First-principles data

Crystal, Space group, Case, Method, Remark, Result
"Hf₀.₅Zr₀.₅O₂:(In,Nb) in the polar Pca2₁ phase, on 12.5% and 12.5% of cation sites respectively", -, "relaxed lattice parameters and positions (zero stress), one Hf₁₂Zr₁₂In₄Nb₄O₆₄ SQS, no configurational averaging", LDA, not checked against measurements, a lattice parameter 5.200 Å; unit-cell parameter b 4.984 Å; lattice parameter c 5.016 Å
cubic GaAs, -, "Ge substituting for As (GeAs), most stable configuration of each charge state", DD-r²SCAN, -, "relaxation volume ΔV_rel of the -1 charge state, Fermi energy at the valence band edge 1.5 Å^3; relaxation volume (charge state -1, electron reservoir at the CBM) -16.8 Å^3; ∂E^f/∂ε_biax, (001) plane, tensile ε > 0, q = -1, EF = VBM -8 meV/%; dE_f/dε (uniaxial stress ∥ [110], tensile ε > 0, q = -1, EF = E_VBM) -4 meV/%"
tetragonal Mo₂N, I4₁/amd, "randomly located molybdenum vacancy defects (V_Mo), defect-to-lattice-site ratio 3.1:100, corresponding to 5% of the molybdenum positions", LDA on PBEsol geometries, "the perfect host distorts too; even the perfect host changes shape in PBEsol, so it may not keep this structure", density of states at the Fermi level 0.54 states/(eV atom)
O vacancy near the Al₂O₃-on-Si(001) interface after H addition to the defect, -, "0.2 Å into the amorphous Al2O3 from interface 1, the upper (001) face of Si against Al2O3", r²SCAN, one site in one model; shallow levels aren't counted; its depth differs with its charge, ground-state charge state in the p-type limit (EF at the Si VBM) 1 e; q at EF = E_CBM of Si -1 e
hexagonal ZnHf₅Sb₃, P6₃/mcm, geometry optimized at the r²SCAN level, HSE06 + Boltzmann transport with a constant mean free path, not checked against measurements, "[ρ(B) − ρ(0)]/ρ(0) (orbital, B ⊥ J, mean of three axes, Bλ = 100 T nm) 4.7 %; [ρ(B) − ρ(0)]/ρ(0) (orbital, B ⊥ J, mean of three axes, Bλ = 1000 T nm) 62 %; orbital LMR at B × MFP = 100 T nm (mean of three axes) 2.5 %; orbital LMR at B × MFP = 1000 T nm (mean of three axes) 27 %"
gas-phase reaction TiCl4 + C6H5OH → Ti(OC6H5)Cl3 + HCl, -, "second reactant: a molecular model of a phenolic hydroxyl; surface modeled: an oxidised carbon mask, or a resist", PW6B95-D3(BJ)//ωB97X-D3(BJ), not checked against measurements, ΔrH(298 K) -10.5 kJ/mol
CsCl-type NiAl(110)–rock-salt TaN(111)–CsCl-type NiAl(110) trilayer with 3 atomic planes of Ta-terminated TaN, -, "bottom-up layer order, 8:11:8 surface meshes in the common cell, largest strain 2.4%, in-plane misorientation of close-packed rows 8° between layers 1 and 2 and 8° between layers 2 and 3", LAK + Landauer transport, the same calculation in r2SCAN missed its lab check on sharp joins of pure metals; an idealized interface, RA product 1.67 fΩ m²; mean electron reflection probability 63.1 %; Landauer conductance divided by cross-sectional area 0.3789 ×10¹⁵ S/m²
an isolated pair of neutral V and Pb atoms, -, "lowest electronic state found, head-on collision, by centre-of-mass energy", scalar-relativistic ωB97M-V, "not checked against measurements; lacks spin-orbit coupling, which matters here", distance of closest approach at 1 eV 2.094 Å; distance of closest approach at 3 eV 1.953 Å; distance of closest approach at 10 eV 1.719 Å; distance of closest approach at 30 eV 1.459 Å; distance of closest approach at 100 eV 1.161 Å
reduced-density amorphous InGaZnO₄ (ρ = 4.75 g cm⁻³), -, "O atom (bonded to 2 In and 1 Ga at 1.85 to 2.14 Å), sample 5, generated by quenching, no defect introduced", r²SCAN with semicore states, such values missed their lab check; a learned potential made the glass, C_Q(¹⁷O) 3.29 MHz
Σ5 (310)[001] symmetric tilt grain boundary in diamond-cubic C, -, -, GGA-PBEsol, not checked against measurements, GB energy 2.550 J/m²
dissociation of adsorbed SiH₂OH into adsorbed SiH₂ and OH on the Si-terminated (112) surface of tetragonal WSi₂, -, -, harmonic transition-state theory on RPBE//rev-vdW-DF2, -, "log10 of the forward rate constant in s⁻¹ at 200 °C 12.4; log10 of the forward rate constant in s⁻¹ at 300 °C 12.5; log10 of the forward rate constant in s⁻¹ at 400 °C 12.6; log10 of the reverse rate constant in s⁻¹ at 300 °C, per site at unit coverages 7.2"
bare Mo(110), -, "full inhibitor layer of 1,3-dimethylimidazol-2-ylidene (bound by IMe → C5H7N2* + ½ H2), 1.54 nm² cell, 2.6 molecules per nm²", r²SCAN+rVV10, -, electronic work function (eWF) 2.35 eV
a free-standing (101) film of 4 cation layers cut from tetragonal (P42/nmc) ZrO2, -, "indexed on a 3.6 × 3.6 × 5.2 Å cell, bare", one-shot HSE06 on r²SCAN+rVV10 orbitals and geometries, this method missed its lab check; the k-mesh can miss a band edge, ionisation energy I from bulk Ev (mean of top and bottom faces) 8.31 eV
rutile TiO₂, P4₂/mnm, "Ag substituting for Ti (AgTi), μ_tot(q = 0) = 1 μB, μ_tot(q = -1) = 0 μB, q = 0 in a metastable atomic configuration", r²SCAN, "the spin is unsure; the carrier changes its orbital on the way; depends on the cell's size; such barriers missed their lab check, and real ones can be far lower", Marcus barrier height for electron trapping at the defect with charge 0 0.56 eV
chlorine-on-oxygen substitutional defect in amorphous indium-gallium-zinc oxide (In:Ga:Zn molar ratio of 1:2:1), -, "Fermi level at the conduction-band minimum, relative to ½Cl₂ and ½O₂", r²SCAN, "a learned potential made the glass; not checked against measurements; some of its traps are shallow in r2SCAN, and may ionise in a larger cell", site-to-site standard deviation of the formation energy in charge state -1 0.52 eV
"Ca and Si co-doped wurtzite AlN (16.7% and 16.7% of cation sites, respectively)", -, "(0001) film, -1% epitaxial strain, one Al₃₂Ca₈Si₈N₄₈ SQS supercell", GGA-PBEsol, not checked against measurements, a lattice parameter 3.156 Å; lattice parameter c 5.116 Å
periclase (MgO), -, "Pd substituting for Mg (PdMg), most stable configuration of each charge state", r²SCAN, not checked against measurements, "transition level ε(0/1-) measured from the VBM 3.67 eV; pressure coefficient of the energy separation from the VBM up to the (0/-1) level 29 meV/GPa; pressure coefficient of the (0/-1) transition level relative to the conduction band, as depth below the CBM 32 meV/GPa"
BH on F-precovered Rh(111) (13.9 F/nm²), -, A = 1.01 nm², rev-vdW-DF2, an adsorbed state may be short-lived, net QTAIM charge on the adsorbate 0.47 e; change in surface work function after adsorption -0.35 eV; highest-frequency harmonic mode of the adsorbate 2615 cm⁻¹
wurtzite-type GaN with lanthanum substituted on 16.7% of the cation sites, -, "(0001) film, εxx = εyy = -1%, single SQS cell (Ga₄₀La₈N₄₈), single ferroelectric domain", r²SCAN+rVV10, not checked against measurements, "piezoelectric stress constant e33 0.78 C/m2; piezoelectric stress constant e31 -0.60 C/m2; piezoelectric stress constant e15 -0.54 C/m2; piezoelectric stress constant e31,f of a clamped thin film -0.88 C/m2"
uncovered (0001) face of ruthenium, -, "O atom (in CO; bonded to C; one of 2 alike) of the adsorbed product of the step Co(C5H5)(CO)* → Co(C5H5)* + CO* (earlier: CoCp(CO)2 dissociates at its bond to CO), surface coverage 0.99 nm⁻²", r²SCAN+rVV10, not fully relaxed in its magnetic state; may be in another magnetic state; the product may have lower forms, O-C bond distance 1.15 Å; height above the topmost non-hydrogen atom of the adsorbate-free surface 3.1 Å
a-Al₂O₃, -, "reaction Al-O + CH3OH → Al-OCH3 + H-O of one molecule with one Al-O bond, one 1.72 Å bond screened for low product energy, nearest neighbours 4 O for the attacked Al and 3 Al for the leaving O, whose remaining bonds lie 127° and 148° from this one", rev-vdW-DF2 on r²SCAN+rVV10 geometries, the same calculation in r2SCAN+rVV10 missed its lab check on reaction energies; a learned potential made the glass; other bonds change too; the search is unsure in glasses with a metal; the molecule falls apart with no barrier; the attacked bond doesn't fully break, "net reaction energy E_rxn (reference: molecule in vacuum and empty glass matrix, negative values favorable) 0.42 eV"
Si3Ge (P-4m2) with Bi on 4.17% of the Si sites (1.5×10²¹ cm⁻³), -, "ordered alloy, periodic array of neutral dopants, site beside 2 Si and 2 Ge, at the undoped r2SCAN lattice, site symmetry mm2, no spin-orbit coupling", TASK on r²SCAN geometries, "the same calculation in HSE06 missed its lab check; another form is close in energy, and other methods may prefer it", calculated change in Eg on adding as many electrons to the undoped host in jellium -0.044 eV
Si–Si bond scission by NH₂O⁻ in water for the silicon model cluster Si(SiH₃)(OH)₂–SiH₃, -, "1 M etchant, 3 more waters treated explicitly, associative channel", DLPNO-CCSD(T)/CBS//B3LYP-D4 plus ωB97M-V/SMD solvation, this method missed its lab check, Gibbs energy of activation at 25 °C taken as the largest increase from the reactants or any preceding minimum 37.1 kJ/mol; log10 of the Eyring rate constant per bond (s⁻¹) at 25 °C and 1 M etchant 6.3
α-cristobalite SiO₂(101) with 4.9 Q3 silanols (single Si-OH) per nm², -, "reaction O-Hf(NEtMe)3* + MeNH2 → O-Hf(NHMe)(NEtMe)2* + HNEtMe (co-reactant's ligand exchange; following O-H* + Hf(NEtMe)4 → O-Hf(NEtMe)3* + HNEtMe; the grafted Hf is bonded to one O and one OH of the surface), surface supercell of 1.63 nm²", transition-state theory on HSE06-D3(BJ)//r²SCAN+rVV10, r2SCAN+rVV10 missed its lab check on barriers; a barrierless path may exist; a lower path may exist, "lg(k/s⁻¹), adsorbed state → TS, at 100 °C 0.2; lg(k/s⁻¹), adsorbed state → TS, at 200 °C 2.9; lg(k/s⁻¹), adsorbed state → TS, at 300 °C 4.7; lg(k/s⁻¹), adsorbed state → TS, at 400 °C 6.0"
the Σ33 (714)[11-2] symmetric tilt grain boundary in fcc Ir, -, -, r²SCAN, not checked against measurements, separation work 4.58 J/m²
gaseous ZrCl3(OMe), -, name: trichloro(methoxo)zirconium, ωB97M-V//ωB97X-D3(BJ), -, proportion of Zr 4d character in the extra electron's orbital in the optimised anion structure 68 %; proportion of Zr 5s character in the extra electron's orbital in the optimised anion structure 14 %; proportion of Cl 3p character in the extra electron's orbital in the optimised anion structure 9 %; added-electron orbital character not attributable to occupied free-atom shells (geometry-optimized anion) 7 %; RMS orbital radius of the additional electron in the relaxed negative ion 1.7 Å
dissociative ionization of gas-phase SnH₂(NH₂) by electron impact to give SnH(NH₂)⁺ + H + 2e⁻, -, -, ωB97M-V//ωB97X-D3(BJ), not checked against measurements, reaction threshold energy from thermochemistry at 0 K 9.98 eV
"SiO₂ on Si(111), model 2", -, "Si dangling bond (backed by three Si, a centre of the Pb family) near the interface, d_int = 1.6 Å (in Si, from interface #1)", r²SCAN, one site in one model; the same calculation in HSE06 failed its lab check, energy of the 0/-1 charge transition level above the valence-band maximum of silicon 0.68 eV
a-HfO₂ with an OH site density of 6.7 sites/nm², -, "reaction O-[C5H13O2Si]* + MoO2Cl2 → O-MoO2Cl* + [C5H13O2Si]Cl* at a full inhibitor layer of trimethoxy(propyl)silane (bound by Si(nPr)(OMe)3 + H* → SiC5H13O2* + CH4O; 2.5 per nm²), less one molecule per cell,, supercell area of 1.19 nm²", rev-vdW-DF2//r²SCAN+rVV10, not checked against measurements; one patch of a glass that a learned potential made, apparent barrier (transition state vs. separated reactants) 0.16 eV; activation barrier relative to the adsorbed state 1.43 eV; adsorbed-product state energy with respect to the isolated reactants -0.66 eV
a Si dangling bond (backed by two C and one N) near the interface of nitrided SiO2 on 4H-SiC(11-20), -, "0.6 Å into the 4H-SiC from interface 1, total charge 0, reaction: Si-F + H2O → Si-OH + HF", HSE06 + transition-state theory with a kT/h prefactor, "one path at one site in one model; an end point may not be fully relaxed; more than one step, with one saddle converged; not checked against measurements", log10(k_rev/s⁻¹) with zero-point energy correction at 125 °C 9.0; log10(k_rev/s⁻¹) with zero-point energy correction at 400 °C 10.8
bare TiN(100) surface, -, "reaction Zr(NMe2)4 → C8H23N4Zr* + H* (by C-H scission, on the surface's metal atoms; Zr(NMe2)4 = tetrakis(dimethylamido)zirconium) at a full inhibitor layer of bis(dimethylamino)dimethylsilane (bound by SiMe2(NMe2)2 → SiC4H12N* + C2H6N*; 1.1 per nm²), less one molecule per cell,, supercell area of 1.78 nm²", rev-vdW-DF2//r²SCAN+rVV10, not checked against measurements; its electronic state is in doubt, "apparent barrier (transition state vs. separated reactants) -1.31 eV; activation barrier relative to the adsorbed state 1.40 eV; ΔE‡ shift of the TS level by the inhibitor (inhibited − uninhibited, best site on each) 0.41 eV; adsorbed-product state energy with respect to the isolated reactants -2.01 eV"
gas-phase dissociation ZnMe(SiH3)⁺ → ZnMe⁺ + SiH3, -, -, ωB97M-V//ωB97X-D3(BJ), not checked against measurements, E_diss at 0 K 1.63 eV